Computed values

Compound, Symmetry, Theory, Theoretical difference between the minimum direct gap and the fundamental gap with the optimally tuned hybrid functional [eV]
RbB5C, Pm, "an optimally tuned hybrid (PBE-based, with a spin-orbit correction)", 0.02
ZnGaBO₄, I-4, "an optimally tuned hybrid (PBE-based, with a spin-orbit correction)", 0.23
Ba3In2O5Cl2, I213, "an optimally tuned hybrid (PBE-based, with a spin-orbit correction)", 0.00
K₂CuP (potassium copper phosphide), Cmcm, "an optimally tuned hybrid (PBE-based, with a spin-orbit correction)", 0.11
NaAuBr₂ (sodium gold bromide), Pmmn, "an optimally tuned hybrid (PBE-based, with a spin-orbit correction)", 0.30
chalcopyrite ZnGeN₂, -, "an optimally tuned hybrid (PBE-based, with a spin-orbit correction)", 0.00
Tl₄HgI₆ (thallium mercury iodide), P4/mnc, "an optimally tuned hybrid (PBE-based, with a spin-orbit correction)", 0.00
In₂Ga₄O₉ (indium gallium oxide), C2/m, "an optimally tuned hybrid (PBE-based, with a spin-orbit correction)", 0.01
HgZn₃Ge₂S₈, C2, "an optimally tuned hybrid (PBE-based, with a spin-orbit correction)", 0.00
melilite-type Sr₂ZnSi₂O₇, -, "an optimally tuned hybrid (PBE-based, with a spin-orbit correction)", 0.42
CsGaSbBr₇, Cm, "an optimally tuned hybrid (PBE-based, with a spin-orbit correction)", 0.44
Rb3Au3As2, R-3m, "an optimally tuned hybrid (PBE-based, with a spin-orbit correction)", 0.03
BaPbHf₂S₆ (barium lead hafnium sulfide), Pmn2₁, "an optimally tuned hybrid (PBE-based, with a spin-orbit correction)", 0.15
GeWO4, C2/c, "an optimally tuned hybrid (PBE-based, with a spin-orbit correction)", 0.00
Li₂CaTeI₂, I4/mmm, "an optimally tuned hybrid (PBE-based, with a spin-orbit correction)", 0.02
Na₃Cu₃P₂ (sodium copper phosphide), R-3m, "an optimally tuned hybrid (PBE-based, with a spin-orbit correction)", 0.25